DFT results

Mg3AgAl3Ge2 (space group P-62m) by PET-MAD-S 1.6 (machine-learned potential) => compression modulus 69 GPa
GaRe₃ (space group Fm3̄m, no. 225) by HISS => compression modulus 351 GPa
NiCuAg₈ (space group Cmmm, no. 65) by MACE-MPA-0 (machine-learned potential) => compression modulus 91 GPa
SrB₂C₂ (space group I4/mcm, no. 140) by PET-OMAD-S (machine-learned potential) => compression modulus 133 GPa
InCuPdHf (space group F4̄3m, no. 216) by PET-OMat-S (machine-learned potential) => compression modulus 131 GPa
Nb2Ru3Al (space group Cmmm) by GGA-PBEsol => compression modulus 248 GPa
Ti2VRh9 (space group P-3m1) by MACE-MPA-0 (machine-learned potential) => compression modulus 236 GPa
Zr2SSeTe2 (space group P3m1) by rVV10 => compression modulus 32 GPa
Zn₃MgSTeSe₂ (space group Pmm2, no. 25) by GGA-PBEsol => compression modulus 58 GPa
Al₆CuRu (space group Cmmm, no. 65) by GGA-PBEsol => compression modulus 104 GPa
Ti2VAlC2 (space group P63mc) by PET-OMat-S (machine-learned potential) => compression modulus 163 GPa
Hg₅SSe₄ (space group I4̄, no. 82) by Stillinger-Weber (force field) => compression modulus 55 GPa
Mo₂TiSe₆ (space group P3m1, no. 156) by HSE06+D3(BJ) => compression modulus 62 GPa
Mg₃BeSeTe₃ (space group P3m1, no. 156) by GGA-PBEsol => compression modulus 42 GPa
AlInLi₂Se₄ (space group I4̄, no. 82) by PET-OMAD-S+D3(BJ) (machine-learned potential) => compression modulus 40 GPa
VWSi₂ (space group P4mm, no. 99) by GGA-PBEsol => compression modulus 224 GPa